DFT results

Crystal & Space group & Case & Method & Remark & Result \\
\hline
rhombohedral InGa$_{4}$P$_{2}$Sb$_{3}$ & #160 & - & r²SCAN+D3(BJ)-ATM+SOC & - & density of states within about 0.2 eV of the Fermi energy 0.018 states/eV per atom \\
CuAl2-type Ta$_{2}$Ni(100) surface & #140 & 12.3 Å film & WC & - & work function Φ 3.26 eV \\
rhombohedral SnZrCl$_{6}$ & #148 & neutral zirconium vacancy, 32-atom cell & LDA & doubtful & net spin magnetisation per cell 0.432 μ_B; maximum local spin moment 0.099 μ_B \\
tetragonal MgRh$_{4}$Zn$_{2}$Ge & #123 & neutral germanium vacancy, 32-atom cell & HSE06 & - & density of states within about 0.4 eV of the Fermi energy 0.327 states/eV per atom \\